First-principles data

Task: estimate the HSE06 on r2SCAN+rVV10 geometries result for oxygen-deficient ferroelectric o-phase Hf$_{0.75}$Zr$_{0.25}$O$_2$ (Pca2_1), uncompensated, O-site vacancy fraction 3.12% (zero stress, single Hf$_{24}$Zr$_8$O$_{62}$ SQS, homogeneous polarization switching via the tetragonal phase) (remark: not checked against measurements).
Answer: ferroelectric switching barrier 65.0 meV per formula unit